Calculated properties

With r²SCAN+rVV10, we obtain for polar orthorhombic (Pca21) ZrO2 with La on 6.25% of the cation sites and compensating vacancies on 1.56% of the O sites ((111) film at -3% biaxial strain, one quasi-random Zr30La2O63 cell) a mean Z* of La of 4.34 e, a mean Z* of Zr of 5.35 e and a mean Z* of O of -2.69 e.

With r²SCAN+rVV10, we obtain for monoclinic (P21/c) Hf0.5Zr0.5O2 with La on 6.25% of the cation sites and compensating vacancies on 1.56% of the O sites (clamped to the polar phase's (001) plane at -2% biaxial strain, in its own lowest orientation, one quasi-random Hf15Zr15La2O63 cell) a mean Z* of La of 4.34 e, a mean Z* of Hf of 5.17 e, a mean Z* of Zr of 5.24 e and a mean Z* of O of -2.62 e.

With r²SCAN+rVV10, we obtain for HfO2 in the tetragonal P42/nmc structure with La replacing 6.25% of the cations, charge-balanced by vacancies on 1.56% of the O sites (on a (111) polar-phase template at -1% epitaxial strain, in its own energetically favored orientation, one Hf30La2O63 quasirandom configuration) (remark: the tetragonal cell is distorted, and is tetragonal only on average) a mean Z* of La of 4.22 e, a mean Z* of Hf of 5.22 e and a mean Z* of O of -2.62 e.

Calculations on m-phase ZrO2 (P21/c), La dopant at 6.25% of cation sites, O vacancies at 1.56% (charge-compensating) and 1.56% (uncompensated) of O sites (fully relaxed, single Zr30La2O62 SQS) with r²SCAN+rVV10 (remark: the gap is narrow, which makes responses unsure) yield a mean Z* of La of 4.03 e, a mean Z* of Zr of 5.25 e and a mean Z* of O of -2.67 e.